Experiment gives SiO2 (amorphous, fused quartz) a shear modulus of 31.2 GPa (298 K). Experiment gives SiO2 (amorphous, silica glass) a Young's modulus of 76 GPa. vdW-DF3-opt2 gives beta-cristobalite SiO₂ in I4̄2d a shear modulus (Hill average) of 29.27 GPa, a Young's modulus (Hill average) of 64.08 GPa, an elastic constant C11 of 79.45 GPa, an elastic constant C12 of -31.50 GPa, an elastic constant C13 of 19.67 GPa and an elastic constant C33 of 86.02 GPa.